Simulation summary

OH neutral loss (HfCl3(OH)⁻ → HfCl3⁻, gas phase) by ωB97M-V//ωB97X-D3(BJ) (remark: not checked against measurements) => dissociation energy at 0 K 5.11 eV
HBr/(2×1)-O/Mo(110) with half a monolayer of threefold-site O, coverage 0.89 per nm², reacted: split into Br (on Mo) and H (on Mo), 1 Br-H bond opened by rev-vdW-DF2 => closest bonding distance of adsorbate Br to surface Mo 2.64 Å
orthorhombic nickel monosilicide in Pnma, orthorhombic, randomly placed Ni atoms on Si sites, 3.1 per 100 lattice sites, or 6% of the Si sites, atoms at rest, averaged over directions by PBEsol + Kubo-Greenwood (remark: not checked against measurements; a cell changed shape, which a film might not allow) => residual resistivity ρ_0 32.4 μΩ·cm, concentration-normalised residual resistivity of the defects 10 μΩ cm per % of sites
hydroxylated (101) face of α-cristobalite (SiO2) bearing 4.9 Q³ silanols per nm², etch step (*O)3Si(NH2) + HCl(g) → (*O)2SiCl(NH2) + *OH (HCl breaking the Si-O back bond), 1.63 nm² cell by transition-state theory on r²SCAN+rVV10 (remark: this method missed its lab check on barriers) => log10(r/s⁻¹) for barrier crossing per vacant site from the gas at 1 Torr and 25 °C -18.4, log10(r/s⁻¹) for barrier crossing per vacant site from the gas at 1 Torr and 250 °C -9.6, log10(r/s⁻¹) for barrier crossing per vacant site from the gas at 1 Torr and 600 °C -4.9, common logarithm of the rate coefficient in s⁻¹ for crossing the barrier from the adsorbed state at 25 °C -14.9, common logarithm of the rate coefficient in s⁻¹ for crossing the barrier from the adsorbed state at 250 °C -3.7, common logarithm of the rate coefficient in s⁻¹ for crossing the barrier from the adsorbed state at 600 °C 2.3
β-gallium(III) oxide in C2/m, monoclinic, Tc substituting for Ga, on the Ga site with 6 O neighbours at a mean 2.00 Å, net spin 3 μB at charge +1 and 2 μB at charge 0 by HSE (remark: the host also self-traps holes; such barriers missed their lab check, and real ones can be far lower) => classical thermal barrier for hole capture from the 1D configuration-coordinate model, starting charge state 0 2.27 eV, Marcus hole-capture barrier, q = 0 2.16 eV
O⁻ production by DEA to gas-phase AsOCl2 with AsCl2 as the neutral fragment by r²SCAN-D4//ωB97X-D3(BJ) (remark: not checked against measurements) => E_th (thermochemical, 0 K) 2.01 eV
rutile tin dioxide, pair made of F substituting for O and an O vacancy, in its lowest form at each charge by r²SCAN (remark: not checked against measurements) => relaxation volume at charge +1, Fermi level at the top of the valence band 2.7 Å^3, relaxation volume at charge +1, Fermi level at the bottom of the conduction band 11.3 Å^3, linear strain dependence of the formation energy under in-plane biaxial tension on (001), defect charge +1, Fermi level pinned at the valence band edge -116 meV/%, ∂E_form/∂ε for [100] uniaxial loading with free lateral relaxation, tensile strain positive, charge +1, Fermi energy at the VBM -23 meV/%
clean W(110) surface, C atom (in C6H17N3Si; bonded to 3 H and N; C-N 1.45 Å) of reacted SiH(NMe2)3 (split into C6H18N3Si (on W) and H (on W)), coverage 0.88 per nm² by RPBE ΔSCF on r²SCAN+rVV10 geometries (remark: not checked against measurements; other products may be lower; the hole is probably overscreened in this small cell) => C 1s core-level shift relative to C bonded to 3 H and N in gas-phase SiH(NMe2)3, with the work function of the adsorbate-free surface added -0.74 eV
the reaction CH3COH* → CH3CO* + H* on Rh(111) by harmonic transition-state theory on rev-vdW-DF2 (remark: this method missed its lab check on barriers) => 200 °C forward rate constant, log10(k/s⁻¹) 10.0, 300 °C forward rate constant, log10(k/s⁻¹) 10.5, 400 °C forward rate constant, log10(k/s⁻¹) 10.9, log10 of the backward rate constant in site⁻¹ s⁻¹ at 300 °C and unit coverages 4.9
LaF3(0001), reaction La(acac)2* + F* + Hacac(g) → La(acac)3* + HF(g) at a top La atom (originally bonded to 9 F), 1.33 nm² cell by RPBE//r²SCAN+rVV10 (remark: not checked against measurements; a state may be metastable) => ΔE_rxn for the ligand-uptake step 2.04 eV
electron attachment to an isolated Mg(NH2)2 molecule with dissociation into neutral Mg(NH2) and the NH2⁻ anion by CCSD(T)//ωB97X-D3(BJ) (remark: not checked against measurements) => E_th (thermochemical, 0 K) 2.91 eV
hydroxylated monoclinic HfO2(-111), with 2.3 terminal OH and 2.3 bridging OH per nm², reaction O-H* + SiMe3(NEt2) → O-SiMe3* + HNEt2 (first ligand exchange), 1.31 nm² cell by ωB97M-V//r²SCAN+rVV10 (remark: r2SCAN+rVV10 missed its lab check on barriers; a lower path may exist) => forward reaction barrier from the adsorbed state 0.78 eV, relative energy of the transition state (zero = separated reactants) -0.32 eV, E_a,rev (from adsorbed products) 1.12 eV, overall energy barrier including desorption (largest rise from any state to a later one) 0.78 eV
the reaction SiFI3* → SiFI2* + I* on Ru/Si-terminated CsCl-type RuSi(110) by rev-vdW-DF2 (remark: not checked against measurements) => ΔE_r (each adsorbed species calculated separately) -2.05 eV
Si(100)-p(2×2) (clean, buckled dimers), C atom (bonded to F and 2 C, and to Si of the surface; one of 2 alike) of intact adsorbed hexafluorobutadiene, coverage 0.85 per nm² by HSE06 ΔSCF on r²SCAN+rVV10 geometries (remark: its lab check passed, but had no case like this) => C 1s binding energy (referenced to the vacuum level of the adsorbate-free surface, calibrated to one measured line) 291.24 eV
H_S point defect in suspended monolayer 1T-HfS2 by rev-vdW-DF2 (remark: a shallow level, mostly set by the cell's size; depends on the cell's size; such values missed their lab check) => E(+/0) - E_VBM 1.00 eV, E_CBM - E(+/0) 0.22 eV, CTL (+1/0) w.r.t. vacuum -5.52 eV
t-Hf0.5Zr0.5O2 (001) slab in vacuum (P42/nmc, 2 cation layers), indexed on a 3.6 × 3.6 × 5.2 Å cell, Hf and Zr in alternate planes, in-plane lattice relaxed, with areas as cut, bare, held to its symmetry by r²SCAN+rVV10 (remark: not checked against measurements; keeps its phase only while its symmetry is held) => lower principal in-plane strain from the bulk's lattice (positive if tensile) -8.70 %, higher principal in-plane strain from the bulk's lattice (positive if tensile) 9.66 %, energy gained by relaxing the in-plane lattice 459.1 meV per cation
non-crystalline In–Ga–Zn oxide with [In]:[Ga]:[Zn] = 5:1:3, Zn atom (bonded to 5 O at 1.90 to 2.42 Å), defect-free, quenched sample 4 by r²SCAN with semicore states (remark: such values missed their lab check; a learned potential made the glass) => ⁶⁷Zn quadrupole coupling C_Q (eQV_zz/h) -27.4 MHz
(2×2)-O/Ru(0001) (0.25 ML, hcp hollow), intact adsorbed Hf(OMe)4, coverage 0.99 per nm² by r²SCAN on r²SCAN+rVV10 geometries => work function with the adsorbate present 4.46 eV
wurtzite BeO in P63mc, interstitial Mo by r²SCAN with HSE06 band edges (remark: a lower state may be missing; less sure for a partly filled d or f shell; the host's gap may be too narrow) => E(+/0) - E_VBM 6.25 eV, E_CBM - E(+/0) 3.31 eV, E(0/2-) - E_VBM 8.22 eV, E_CBM - E(0/2-) 1.35 eV
first transition state in the aqueous cleavage of the Si-O bond of SiH2(OSiH3)-OSiH3 (a cluster model of hydrogen silsesquioxane) by acid hydrolysis with H3O⁺, 3 further explicit waters, etchant at 1 mol/L, associative path; at this point: Si-O forms and H transfer by B3LYP-D4/C-PCM => Si–O_LG distance (LG: leaving group) 1.847 Å, imag. freq. (abs. value) 421 cm-1, forming Si–O bond distance 1.977 Å, angle between the incoming and leaving groups at the reaction center 174 degrees
•Ge≡Ge3 defect near the HfO2/Ge(001) interface, 0.7 Å into the Ge from interface 2, the lower (001) face of Ge against HfO2, total charge +1, reaction: Ge-H + H on an anion → bare Ge + H2 by HISS (remark: one path at one site in one model; the end was held apart, and is no minimum; the H2 is bound to the site; not checked against measurements) => E_final − [E(isolated DB⁰) + E(H2, gas) + E(h⁺ at Ge VBM)] 0.06 eV
the reaction CH3CH2CH2* → CH3CHCH2* + H* on Si-terminated NbSi2(10-12) by r²SCAN+rVV10//rev-vdW-DF2 (remark: the same calculation in rev-vdW-DF2 missed its lab check) => E_TS − E_IS, with the adsorbed reactant as initial state 1.55 eV
O-site vacancy in 1:5 Ga:Zn amorphous oxide (cation atomic ratio), mean over O sites bonded to 1 Ga + 2 Zn by r²SCAN (remark: a learned potential made the glass; not checked against measurements) => E − ⟨E⟩ over O sites at q = +2 0.07 eV
H/Si(001)-(2×1), H-covered everywhere but the reaction site, reaction CH3* + H* → CH4(g) (recombinative desorption) at facing atoms of two dimer rows (Ge-CH3 and Ge-H), 2.36 nm² cell by HSE06-D3(BJ)//r²SCAN+rVV10 (remark: not checked against measurements; a state with two lone dangling bonds may have a lower, spin-polarized form) => reaction energy to the separated products 1.41 eV, ΔE_rxn (adsorbed products, before desorption) 1.24 eV, E_des (product) 0.18 eV
substrate-free ZrO2 film 6 cation layers thick, cut parallel to the (100) plane of the monoclinic P21/c crystal, at -1.5% biaxial strain, bare by HSE06 on r²SCAN+rVV10 geometries (remark: not checked against measurements; the k-mesh can miss a band edge) => mean IE of the two faces 8.25 eV, electron affinity χ (two-surface average) 3.10 eV, computed electronic band gap (counting any surface states) 5.15 eV
amorphous SiCN:H with a hydrogen content of 39 at.% (simulation cell Si36N22C28H54), reaction Si-C + H2O → Si-OH + H-C of one molecule with one Si-C bond, at one 1.91 Å bond picked for a low transition state, with the attacked Si bonded to 1 N and 3 C, and the leaving C to 4 Si at angles of 99°, 102° and 108° to the bond, in the product by r²SCAN+rVV10 (remark: the glass is a bond-switching model) => atoms-in-molecules (AIM) charge on the Si undergoing attack 2.96 e, QTAIM charge of the leaving C atom -2.13 e, QTAIM charge of the molecule's O atom -1.53 e, q_Bader(transferred H) 0.06 e
the gas-phase ion-pair formation e⁻ + Mg(OEt) → Mg⁺ + OEt⁻ + e⁻ by ωB97M-V//ωB97X-D3(BJ) (remark: not checked against measurements) => E_th (thermochemical, 0 K) 8.35 eV
GaN:Si (P63mc, [Si] = 2.7×10²¹ cm⁻³, 6.25% of N sites), periodic array of neutral dopants, at the undoped r2SCAN lattice, no spin-orbit coupling by LAK on r²SCAN geometries (remark: not checked against measurements) => band velocity relative to the undoped band's (corrected for the array's band folding, valence band, at the level that one hole per dopant would reach) 0.97, percentage of spectral weight left in the unfolded valence band at the level reached if each dopant contributed one hole 55 %, share of the band on Si (valence band, at the level that one hole per dopant would reach) 0.2 %, share of the band on the replaced atom before doping (valence band, at the level that one hole per dopant would reach) 4.7 %
rutile titanium dioxide in P42/mnm, tetragonal, oxygen–titanium divacancy, charge -1, spin 1/2, about C1 symmetry, nucleus: O with 3 Ti at 1.89 to 2.07 Å, 2.84 Å from the atom with the most spin by HSE (remark: this charge is never the stable one) => smallest-magnitude principal value of the ¹⁷O hyperfine tensor -0.04 MHz, ¹⁷O principal hyperfine coupling constant (middle by magnitude) 0.08 MHz, principal component of A(¹⁷O) with the largest absolute value -11.0 MHz, core-polarisation term of the isotropic ¹⁷O HFCC 2.94 MHz
reaction Pt(CH3)2(cod)(g) + 1/2 Si2Cl6(g) → PtSi(s) + CH2CHCCH(g) + 1/2 C2H4(g) + 3/2 C2H2(g) + 2 CH3(g) + 3 HCl(g), cod: 1,5-cyclooctadiene by RPBE//rev-vdW-DF2 (remark: this method missed its lab check, putting depositions too far uphill) => electronic contribution to the reaction energy 9.35 eV, Gibbs free energy of reaction at 200 °C and 1 bar partial pressure of each gas 3.38 eV, Gibbs free energy of reaction at 300 °C and 1 bar partial pressure of each gas 2.31 eV, Gibbs free energy of reaction at 400 °C and 1 bar partial pressure of each gas 1.25 eV
Sr in place of Hf paired with a vacancy of O at the 180° domain wall on (010) in polar orthorhombic (Pca21) HfO2, with the tetragonal pattern reversed and the polar layers in register, which is locally Pbca, charge 0, defect at (0, 0, 0) and (0.25, -0.25, 0.25) of the non-polar parent's cell, 3-fold O site, one defect per 53 Å² of wall by r²SCAN+rVV10 (remark: not checked against measurements) => binding energy between defect and domain wall, E_b > 0 for attraction 0.111 eV, unsigned energy difference of the defect between the two domains 0.000 eV
orthorhombic B3V2 in Cmcm, orthorhombic by RPBE (remark: not checked against measurements) => (ħω_p,a)² 19.1 eV², (ħω_p,b)² 15.0 eV², squared Drude plasma frequency (ħω_p)² along c 24.3 eV²